Computed values

Compound; Case; Theory; Remark; HOMO offset relative to the polar orthorhombic Pca2_1 phase, with levels aligned at the anions [eV]; CBO with respect to the polar Pca21 phase, aligned at the anions [eV]
monoclinic (P21/c) ZrO2 with Mg on 6.25% of the cation sites and Nb on 12.5% of the cation sites; stress-free, one quasi-random Zr26Nb4Mg2O64 cell; HSE06 on r²SCAN+rVV10 geometries; not checked against measurements; -0.16; -0.01
tetragonal (P42/nmc) HfO₂:N,H with anion-site concentrations of 1.56% N and 1.56% H; Hf₃₂O₆₂NH cell at its equilibrium lattice parameters; HSE06 on r²SCAN+rVV10 geometries; not checked against measurements; 0.09; 0.14